Computed values

## polar orthorhombic HfO2 (space group Pca21), C_O, charge -1, spin 1/2, on the O site with 4 Hf at a mean 2.18 Å, about C1 symmetry, nucleus: Hf with 6 O at 2.05 to 2.26 Å and 1 C at 2.13 Å, 2.13 Å from the atom with the most spin
HSE06 results
remark: the electron may be partly the host's own; the isotropic part lacks core polarization
smallest-magnitude principal value of the ¹⁷⁷Hf hyperfine tensor: 3.59 MHz
¹⁷⁷Hf principal hyperfine coupling constant (middle by magnitude): 4.46 MHz
¹⁷⁷Hf principal hyperfine coupling constant (largest in magnitude): 12.2 MHz